Computed values

Calculations on a neutral H self-interstitial in triclinic AgCN4H4 [No. 2] (40-atom cell, from the pure elements) with rVV10 yield a formation energy of 1.02 eV.
With HSE06, we obtain for a neutral Si monovacancy (site 2 of 2) in tetragonal NbSi4C5 [No. 119] (50-atom cell, from the pure elements) (remark: doubtful: it includes the strain energy of another functional's geometry) a formation energy of 4.28 eV.
Calculations on a neutral interstitial H atom in rhombohedral Pd3CuO6 [No. 146] (40-atom cell, from the pure elements) with MACE-MPA-0 (machine-learned potential) yield a formation energy of -0.69 eV.
With PET-MAD-S 1.6 (machine-learned potential), we obtain for a neutral Pb-on-Te antisite (next to 6 Pb) in Pb4SnZnTe6 [P1] (36-atom cell, from the pure elements) a formation energy of 2.09 eV.
Calculations on a neutral Al monovacancy (next to 2 As and 2 P) in tetragonal ordered In0.4Al0.6P0.2As0.8 [No. 119] (30-atom cell, from the pure elements) with r²SCAN yield a formation energy of 4.89 eV.
Calculations on a neutral Ir monovacancy (next to 2 Co and 10 Ir) in tetragonal Ir8Co [No. 139] (27-atom cell, Ir-rich) with r²SCAN yield a formation energy of 1.56 eV.
With PBEsol+D3(BJ), we obtain for a neutral Te vacancy in Cu3SiTe4 [I-42m] (32-atom cell, from the pure elements) (remark: doubtful: it includes the strain energy of another functional's geometry) a formation energy of 2.64 eV.
Calculations on a neutral P monovacancy (site 1 of 2) in orthorhombic In6P2AsSb3 [No. 25] (24-atom cell, from the pure elements) with HSE06 (remark: doubtful: it includes the strain energy of another functional's geometry) yield a formation energy of 2.30 eV.